NbSi5C6 [P3m1, trigonal], B atom occupying a C lattice site (B_C) (site 4 of 6), substitution level 1/24 by PBE (remark: doubtful: it includes the strain energy of another functional's geometry) => substitution energy E_sub 1.79 eV
MgSnAs2 [R3m, rhombohedral], In atom occupying a Mg lattice site (In_Mg), substitution level 1/7 by LAK (remark: doubtful: it includes the strain energy of another functional's geometry) => substitution energy E_sub 0.40 eV
NbWMoC3 [P3m1, trigonal], B atom occupying a C lattice site (B_C) (next to 3 Mo and 3 Nb), substitution level 1/12 by rev-vdW-DF2 (remark: doubtful: it includes the strain energy of another functional's geometry) => substitution energy E_sub 0.98 eV
TaSnS2Se2 [Pm], Sb substituting for Se (next to 2 Sn and 1 Ta), 1 in 8 by PET-MAD-S 1.6 (machine-learned potential) (remark: doubtful: it includes the strain energy of another functional's geometry) => substitution energy E_sub 1.42 eV
epsilon-gallium telluride, Br atom occupying a Te lattice site (Br_Te) (site 1 of 2), substitution level 1/16 by PBEsol+D3 (remark: doubtful: it includes the strain energy of another functional's geometry) => substitution energy E_sub 0.10 eV
chalcopyrite zinc tin antimonide, Ge atom occupying a Sb lattice site (Ge_Sb), substitution level 1/16 by PBEsol (remark: doubtful) => substitution energy E_sub 0.39 eV
In2Al2P3Sb [Pm, monoclinic], Ge atom occupying a P lattice site (Ge_P) (site 2 of 3), substitution level 1/12 by PBEsol => substitution energy E_sub 1.48 eV
Zr3Cu4Si2 [P31m, trigonal], Al atom occupying a Si lattice site (Al_Si), substitution level 1/6 by LDA (remark: doubtful: it includes the strain energy of another functional's geometry) => substitution energy E_sub 1.15 eV
PbSnSTe [R3m], Bi substituting for Te, 1 in 7 by PBEsol (remark: doubtful) => substitution energy E_sub 1.21 eV
Mg2BeCd2Te5 [Cm, monoclinic], Sb atom occupying a Te lattice site (Sb_Te) (site 3 of 5), substitution level 1/15 by LAK (remark: doubtful: it includes the strain energy of another functional's geometry) => substitution energy E_sub 2.34 eV
TaSn2S3Se3, As atom occupying a S lattice site (As_S) (site 1 of 3) in a sheet, substitution level 1/9 by PBE => substitution energy E_sub 1.54 eV
zinc-blende gallium nitride, Si atom occupying a Ga lattice site (Si_Ga), substitution level 1/27 by AM05 (remark: doubtful: it includes the strain energy of another functional's geometry) => substitution energy E_sub -0.08 eV
Sn2STe [R-3m, rhombohedral], P atom occupying a S lattice site (P_S), substitution level 1/7 by PBE (remark: doubtful: it includes the strain energy of another functional's geometry) => substitution energy E_sub 1.09 eV
CaNiZnP2 [I-4m2, tetragonal], Fe atom occupying a Ni lattice site (Fe_Ni), substitution level 1/5 by PBE (remark: doubtful: it includes the strain energy of another functional's geometry) => substitution energy E_sub 0.34 eV
Cd2SSe [R3m, rhombohedral], Al atom occupying a Cd lattice site (Al_Cd) (next to 1 S and 3 Se), -3% equibiaxial strain in (0001) ∥ cubic {111}, replacing 1 in every 14 by PBEsol => substitution energy E_sub -0.13 eV
InAlN2 [P3m1, trigonal], Sn atom occupying an Al lattice site (Sn_Al), substitution level 1/9 by PET-OMat-S (machine-learned potential) => substitution energy E_sub 3.04 eV